Calculated properties

When La2CoPtGe4 [Amm2] is calculated with HISS, the computed energy gap is 0.0 eV. When a (010)-oriented slab of Nb3WMo2 (thickness ≈ 8 Å, indexed as {100} in the underlying tetragonal cell, Re substituted for the outermost Mo) is calculated with hybrid DFT (HSE06), the computed energy gap is 0.0 eV. When the (100) surface of AgCu6 [Immm] (3.9 Å film) is calculated with DFT-PBEsol, the computed energy gap is 0.0 eV. When a Mn3Fe3Ni4(110) slab [P4/mmm] (t_film = 5.2 Å) is calculated with HISS, the computed energy gap is 0.0 eV. When Ti2Pt3Zn [C2/m] is calculated with WC, the computed energy gap is 0.0 eV. When a Nb5Sn(100) slab [Cmmm] (t_film = 6.9 Å) is calculated with AM05, the computed energy gap is 0.0 eV. As measured, bulk Y3Co (Pnma) has a band gap of 0 eV (a metal, no gap). When an Y3Co(100) slab [Pnma] (t_film = 3.4 Å) is calculated with DFT-PBEsol, the computed energy gap is 0.0 eV. When a (10-10)-oriented slab of RuZn2Si (~10 Å thick, indexed on the ordered crystal's axes, outermost Ru replaced by Rh) is calculated with hybrid DFT (HSE06), the computed energy gap is 0.0 eV. When Mn2FeCo7 [P1] is calculated with DFT-PBEsol, the computed energy gap is 0.0 eV. When MgHgZn2Te3Se [Cm] is calculated with GW (G0W0@r2SCAN), the computed energy gap is 1.9 eV. We ran hybrid DFT (HSE06) on a V7Cr(100) slab [I4/mmm] (t_film = 10.4 Å) and found that its computed energy gap is 0.0 eV. When an InAl2P2Sb(100) slab [I-4m2] (t_film = 8.2 Å) is calculated with LAK, the computed energy gap is 1.3 eV.